First-principles data

Compound  Symmetry  Case  Method  Remark  Result
NiSi(010) (clean surface, Pnma indexing, b = shortest axis)  -  surface Ni atom (bonded to 4 Si, and to C and Ga of the adsorbate; 0.4 Å above the adsorbate-free surface's top heavy atom) beside intact adsorbed GaEt3, adsorption density 0.89 nm⁻²  r²SCAN on r²SCAN+rVV10 geometries  the thin slab distorts; the surface is metastable, as it has a lower form; partly dissociated, with a bond stretched by over 18%; at best metastable, as a reacted form is lower  ground-state Bader charge of Ni -0.31 e; Bader charge on core-ionised Ni, counting the hole's positive charge 0.01 e
TaSi2  P6222  Ni migration by the vacancy mechanism, on Si's site, paired with a vacancy of Si  r²SCAN  -  q_Bader(Ni) at the transition state -0.37 e; local magnetic moment on Ni in the transition state 0.0 μB; saddle-point relaxation volume -0.9 Å^3; minimum Ni-Si distance at the transition state 2.33 Å; minimum Ni-Ta distance at the transition state 2.54 Å
clean (110) surface of NiAl  -  surface Ni atom (bonded to 6 Al and 4 Ni, and to Cl of the adsorbate; 0.2 Å below the adsorbate-free surface's top heavy atom; one of 2 alike) beside reacted SiHCl3 (split into Cl2HSi (on Ni) and Cl (on Al and Ni)), adsorption density 1.08 nm⁻²  r²SCAN on r²SCAN+rVV10 geometries  other products may be lower  ground-state Bader charge of Ni -1.41 e; Bader charge on core-ionised Ni, counting the hole's positive charge -0.63 e
Ni atom dissolved interstitially in amorphous CaMgSi2O6  -  for q = 0, averaged over cells with only the lowest-energy site of each counted  r²SCAN  a learned potential made the glass  net atomic charge of Ni from Bader analysis 0.02 e; spin moment of the whole cell (N↑ − N↓) 0 μB
tantalum hemicarbide (Ta2C)  P-3m1  nickel in an interstitial position  r²SCAN  -  q_Bader(Ni) -1.58 e; magnetic moment on the Ni atom 0.0 μB; trace of the relaxation volume tensor 14.0 Å^3; minimum Ni-Ta distance 2.26 Å; minimum Ni-C distance 2.51 Å
WC  P-6m2  Ni on W's site  r²SCAN  -  q_Bader(Ni) 0.44 e; magnetic moment on the Ni atom 0.0 μB; trace of the relaxation volume tensor -2.3 Å^3; minimum Ni-C distance 2.24 Å; minimum Ni-W distance 2.80 Å
dimolybdenum nitride (Mo2N)  I4_1/amd  nickel on the nitrogen site  r²SCAN  -  q_Bader(Ni) -0.85 e; magnetic moment on the Ni atom 0.0 μB; trace of the relaxation volume tensor 10.2 Å^3; minimum Ni-Mo distance 2.20 Å; minimum Ni-N distance 2.82 Å
Ni atom dissolved interstitially in amorphous Al2O3  -  charge state +1, averaged over cells  r²SCAN  a learned potential made the glass  Bader charge on the nickel (Ni) atom at the migration transition state 0.54 e; total magnetisation at the diffusion saddle point 1 μB; NN distance of Ni (migration transition state, TS) 1.92 Å; host strain energy at the saddle point of the hop 2.02 eV
one nickel atom on an unsupported, defect-free monolayer of 1T-TiS2  -  at the relaxed adatom position  r²SCAN+rVV10  -  net atomic charge of Ni from Bader analysis 0.35 e; Hirshfeld spin moment of Ni 0.00 μB; spin moment of the whole cell (N↑ − N↓) 0 μB; shortest Ni-S distance 2.10 Å; shortest Ni-Ti distance 2.68 Å
tungsten mononitride (WN)  Pm-3m  nickel hopping between interstitial positions  r²SCAN  -  q_Bader(Ni) at the transition state -0.02 e; local magnetic moment on Ni in the transition state 0.0 μB; saddle-point relaxation volume 14.1 Å^3; minimum Ni-N distance at the transition state 2.05 Å; minimum Ni-W distance at the transition state 2.13 Å
single Ni atom on freestanding monolayer 1H-MoSe2 with one Mo and three adjacent Se atoms removed from the upper face  -  adsorbed from above  r²SCAN+rVV10  -  net atomic charge of Ni from Bader analysis 0.18 e; Hirshfeld spin moment of Ni 0.22 μB; spin moment of the whole cell (N↑ − N↓) 0 μB; shortest Ni-Se distance 2.25 Å; shortest Ni-Mo distance 2.68 Å
single Ni atom on free-standing ML 1H-MoS2 with a pair of nearest-neighbour vacant S columns  -  at the relaxed adatom position  r²SCAN+rVV10  -  net atomic charge of Ni from Bader analysis 0.04 e; Hirshfeld spin moment of Ni 0.00 μB; spin moment of the whole cell (N↑ − N↓) 0 μB; shortest Ni-Mo distance 2.39 Å